First-principles data

Crystal, Symmetry, System, Theory, Remark, Result
Cs₃RbAs₄H₄, P1, -, PBEsol, -, cell volume per atom 27 Å3/atom
SrAgCuGe₂, I4̄m2, -, PBEsol, -, lowest ω_opt(Γ) (< 0 if imaginary) 53.23 cm-1
CsTlIn₂Br₄, P2/m, -, PBEsol, -, elastic Debye temperature θD 112.7 K
TiIrCu, Cmcm, same cell size and shape as TiCoCu, PBEsol, without LO-TO splitting, highest Γ-point phonon frequency 343 cm-1
Pd₂Au, Immm, -, PET-OMAD-S (machine-learned potential), -, structural energy difference relative to the I4/mmm form -14.01 meV per atom
PtAlF₆, C2/m, -, PBEsol+SOC, -, DOS near EF (about ±0.2 eV) 0.683 states/eV per atom
TaWSe₃S, Pm, -1.5% (001) biaxial strain, rMS-RPBEl, -, calculated energy band gap 0.0 eV
Mg₄InGaBi₂N₈, Pm, -, PBEsol, doubtful: two programs disagree under PBEsol, enthalpy of formation -0.2 eV per atom
SrAg₂Ge₂, I4/mmm, same cell size and shape as SrNi₂Ge₂, PBEsol, -, calculated energy band gap 0.0 eV
Y₂CuZnAs₂O₂, P4̄m2, -, HSE06, -, calculated energy band gap 0.0 eV
PtAg₂In, I4̄m2, -, r²SCAN+SOC, -, enthalpy of formation -0.2 eV per atom
SnGe₄Si, P3m1, -, GFN1-xTB (tight binding), -, G_VRH 29.98 GPa; VRH Young's modulus 78.30 GPa; stiffness matrix element C11 107.1 GPa; stiffness matrix element C12 46.17 GPa; stiffness matrix element C13 43.89 GPa; stiffness matrix element C33 123.6 GPa